Simulation summary

Formula  System  Theory  Maximum attractive force on the departing S atom [eV/Å]  Height gained by the sulfur atom at the force maximum [Å]  θ_exit (from the surface normal, as the S comes clear) [deg]  Lateral kinetic energy of the S atom as it clears the surface [eV]  Slab KE as S clears the surface [eV]  Maximum atomic displacement in the slab as the S atom clears the surface [Å]
surface obtained by adding 1.2 S atoms per nm² to bare Mo(110)  recoil ejection of S from the surface, 0.84 nm² slab at 0 K, outermost S with 4 bonds to substrate Mo, launched at 6.759 eV along the outward normal, single run  r²SCAN molecular dynamics  4.01  0.79  0  0.00  0.10  0.25